Compound; Symmetry; Case; Functional; Remark; Volume [Å³/atom]
W3MoGe2Si6; C2/m; -3% biaxial strain in the (100) plane; PET-OMat-S (machine-learned potential); -; 13
WS; P-6m2; -; MACE-MPA-0 (machine-learned potential); doubtful: it relaxed to a cell whose proportions differ from the given one's by over 8%; 14